formula & symmetry & case & method & remark & result \\
\hline
Zr6C2N(001) slab & No. 136 & 10.0 Å thick layer & DFT (r2SCAN) & - & DOS near E_F (about ±0.2 eV) 0.739 states/eV per atom \\
Au2YSi2 & No. 139 & tin on the silicon site, 1 in every 10 substituted & DFT (r2SCAN) & - & DOS near E_F (about ±0.4 eV) 0.232 states/eV per atom \\
Nb2Rh3Zn & P4/mmm & - & SevenNet-l3i5 (machine-learned potential) & - & formation energy per atom -0.43 eV/atom \\
AlCoY2(110) slab & No. 123 & 4.8 Å thick layer & PBEsol+DMFT & - & maximum PM-phase persistent d-shell moment 0.458 Bohr magnetons; largest instantaneous d-shell moment m_inst 1.502 Bohr magnetons; quasiparticle mass enhancement 1/Z 1.293 \\
Al10NiMo & No. 148 & rhodium on the nickel site, 1 in every 4 substituted & DFT (r2SCAN) & - & DOS near E_F (about ±0.4 eV) 0.460 states/eV per atom \\
Hf5Te4 & No. 87 & sulfur on the tellurium site, 1 in every 12 substituted & MS-PBEl & - & DOS near E_F (about ±0.4 eV) 0.554 states/eV per atom \\
Ga2S2Se & No. 109 & mercury on the gallium site, 1 in every 12 substituted & WC & doubtful: it includes the strain energy of another functional's geometry & substitutional energy 2.20 eV \\
ZnAg4Ca5 & - & (101) slab, slab thickness ca. 7 Å, Miller indices {510} referred to the underlying cubic lattice & N12 & - & vacuum work function 3.01 eV \\